ordered FeSe0.25S0.75, 2D sheet; PBE (remark: doubtful: the cell and its end members may not have kept one structure); ΔE_mix vs. isostructural 2D FeS and 2D FeSe -3.935 meV per atom
Fe4Se3S, sheet; SevenNet-0 (machine-learned potential) (remark: doubtful: the cell and its end members may not have kept one structure); ΔE_mix vs. isostructural 2D FeS and 2D FeSe -13.08 meV per atom
ordered FeSe0.5S0.5, 2D sheet; PET-OMat-S (machine-learned potential) (remark: doubtful: the cell and its end members may not have kept one structure); ΔE_mix vs. isostructural 2D FeS and 2D FeSe -1.501 meV per atom